Simulation summary

[LDA] ZrSn4S10 (zirconium tin sulfide) (No. 12), atomically thin sheet, layer count 1: effective mass of electrons = 0.86 m0
[HSE06] Al6N4AsP (Cm): effective mass of electrons = 0.36 m0